antipolar orthorhombic (Pbca) ZrO2 with Sr on 6.25% of the cation sites and compensating vacancies on 3.12% of the O sites, clamped to the polar phase's (001) plane at +2% biaxial strain, in its own lowest orientation, one quasi-random Zr30Sr2O62 cell by r²SCAN+rVV10 (remark: not checked against measurements) => relative energy with respect to the ferroelectric Pca2_1 film -27.6 meV per formula unit
Hf₀.₅Zr₀.₅O₂ + 6.25 at.% Er (cation basis), orthorhombic Pbca, antipolar, with 1.56% of O sites empty to balance the dopant charge, Hf₁₅Zr₁₅Er₂O₆₃ SQS supercell, one configuration, matched to the polar phase's (111) plane at +2% biaxial strain, own lowest-energy orientation by HSE06 on r²SCAN+rVV10 geometries (remark: not checked against measurements) => relative energy with respect to the ferroelectric Pca2_1 film -2.4 meV per formula unit